Q: What does r2SCAN molecular dynamics give for the W PKA in Se2 W1 (2H polytype, bonded to 6 Se, 150-atom cell at 0 K, at r2SCAN+rVV10's lattice, kicked along [-1 0.52 0.48 0.11], 36° from pointing at a bonded neighbour, on a line that passes 0.9 Å from the W atom 3.2 Å ahead)?
A: The max. PKA displacement (E_PKA = 6.91 eV) is 0.92 Å, the max. PKA displacement (E_PKA = 11.9 eV) is 1.49 Å, the max. PKA displacement (E_PKA = 17.2 eV) is 1.78 Å, the max. PKA displacement (E_PKA = 20.6 eV) is 1.91 Å, the max. PKA displacement (E_PKA = 24.8 eV) is 2.04 Å and the max. PKA displacement (E_PKA = 29.7 eV) is 2.17 Å.

Q: What does r2SCAN molecular dynamics give for the N PKA in N2 O1 Si2 (sinoite structure, axes c < b < a, bonded to 3 Si, 200-atom cell at 0 K, kicked along [-0.82 0.89 1], 38° from pointing at a bonded neighbour, on a line that passes 1.0 Å from the O atom 2.5 Å ahead)?
A: The max. PKA displacement (E_PKA = 11.9 eV) is 1.28 Å, the max. PKA displacement (E_PKA = 14.3 eV) is 1.49 Å, the max. PKA displacement (E_PKA = 17.2 eV) is 1.81 Å, the max. PKA displacement (E_PKA = 18.8 eV) is 2.07 Å and the max. PKA displacement (E_PKA = 20.6 eV) is 3.61 Å.

Q: What does r2SCAN molecular dynamics give for the B PKA in B1 N1 (hexagonal BN structure, bonded to 3 N, 192-atom cell at 0 K, at r2SCAN+rVV10's lattice, kicked about 3° off [-1010], 3° from pointing at a bonded neighbour, on a line that passes 0.1 Å from the N atom 1.4 Å ahead)?
A: The max. PKA displacement (E_PKA = 39.1 eV) is 0.73 Å and the max. PKA displacement (E_PKA = 42.8 eV) is 0.75 Å.

Task: estimate the r2SCAN molecular dynamics result for the P PKA in In1 P1 [F-43m] (bonded to 4 In, 144-atom cell at 0 K, kicked about 3° off [111], 68° from pointing at a bonded neighbour, on a line that passes 2.2 Å from the In atom 4.4 Å ahead).
Answer: max. PKA displacement (E_PKA = 6.91 eV) 2.53 Å, max. PKA displacement (E_PKA = 8.29 eV) 2.89 Å, max. PKA displacement (E_PKA = 9.09 eV) 3.85 Å and max. PKA displacement (E_PKA = 9.95 eV) 5.25 Å

Q: What does r2SCAN molecular dynamics give for the O PKA in Ga1 In1 O4 Zn1 (layered, Ga/Zn-ordered structure, axes b < a < c, bonded to 1 Ga and 3 In, 182-atom cell at 0 K, kicked about 3° off [100], 62° from pointing at a bonded neighbour, on a line that passes 0.9 Å from the In atom 3.9 Å ahead)?
A: The max. PKA displacement (E_PKA = 11.9 eV) is 2.75 Å and the max. PKA displacement (E_PKA = 13.1 eV) is 3.16 Å.